Computed values

We ran HSE06 on r²SCAN geometries on an In atom (bonded to 5 O; 3.41 Å from the defect) at interstitial H (charge -1; as a hydroxyl; nearest metals Ga at 2.5 Å, In at 2.6 Å, Zn at 2.8 Å, Zn at 2.9 Å and In at 3.1 Å) in amorphous form of InGaZnO4 (remark: such values missed their lab check, which had only other elements; a learned potential made the glass; it may ionize in a larger cell; metals trap two of the electrons, and in HSE06 such forms are almost never as stable as charge +1; the sign means little, as η is near 1) and found that its ¹¹⁵In nuclear quadrupole coupling constant (C_Q) is -175 MHz.